Within DFT (LDA), the (110) surface of ZrTiO4 in I41md (4.7 Å film) (remark: doubtful: it includes the strain energy of another functional's geometry) is found to have an E_surf of 1.16 J/m2.
Within SevenNet-l3i5 (machine-learned potential), the (110) surface of Y2ZnAl in P4/mmm (10.0 Å film) is found to have an E_surf of 0.76 J/m2.
Within DFT (r2SCAN), As(S) (site 3 of 3) in a sheet of thiodithiazyl dichloride (sublattice concentration 1/15) (remark: doubtful) is found to have an E_vac − E_VBM of 5.77 eV.
V(La)^× in hexagonal LaPt2Ag3 in P6/mmm, hexagonal (periodic cell with 36 atoms) was studied in r2SCAN+D3(BJ)+SOC, where its average DOS within approximately ±0.4 eV of the Fermi level equals 0.340 states/eV per atom.